crystal & space group & case & method & remark & result \\
\hline
W3Ti & Ama2 & - & rMS-RPBEl & doubtful: it includes the strain energy of another functional's geometry & formation enthalpy 0.1 eV per atom \\
Sc3NbN4 & Cmmm & - & PBEsol & - & Debye temperature (elastic) 858.2 K \\
In5P2As3 & Cm & at 1.5 GPa & HSE06 & - & first-shell In bond distance (max.) 2.626 angstrom; dilatation ΔV/V -2.260 % \\
ZrVGe & P4/nmm & - & PET-OMAD-S (machine-learned potential) & without LO-TO splitting & ω_max(Γ) 289 cm⁻¹ \\
TiSnPtSe6 & P312 & pressurized to 6 GPa & r2SCAN+rVV10+SOC & - & volume per atom 21 Å³/atom \\
TiNbMoCu5 & P4/mmm & - & PBEsol & - & density of states within about 0.2 eV of the Fermi energy 0.850 states/eV per atom; Hill shear modulus 62.74 GPa; Hill-averaged Young's modulus 168.7 GPa; C11 229.5 GPa; C12 162.9 GPa; C13 154.2 GPa \\
ordered TaNbGe0.5Si0.5 & P4mm & - & mBEEF & - & volume per atom 16 Å³/atom \\
Ba4PbO5 & I4 & +3% biaxial strain in the (001) plane & HSE06 & - & computed energy gap 3.5 eV \\